Simulation summary

Crystal, Symmetry, Method, Result
Pt₂RhGe, No. 69, "r2SCAN, harmonic", "lowest zone-center optical phonon frequency from r2SCAN (imaginary modes shown as negative) 33 cm-1; highest q = 0 phonon frequency from the analytic part of the r2SCAN dynamical matrix 271 cm-1; lowest wavenumber of the cell-doubling phonons calculated with r2SCAN (negative if imaginary) 40 cm-1; largest imaginary phonon frequency (r2SCAN, given as negative, 0 if none) 0 cm-1; highest lattice vibrational frequency from the r2SCAN meta-GGA 271 cm-1; r2SCAN phonon frequency averaged over all modes 137 cm-1"
Na4SnO4, P-1, HSE06 hybrid DFT, "calculated smallest direct band-gap energy E_g,dir 3.79 eV"